vdW-DF2 predicts that SOCl2 on Ru(0001) bearing a (2×2) quarter layer of O at hcp sites (associative (non-dissociative) adsorption at 0.99 nm⁻²) (remark: at best metastable, as a reacted form is lower in r2SCAN+rVV10) has a shortest O(adsorbate)-Ru(surface) bond length of 2.33 angstrom.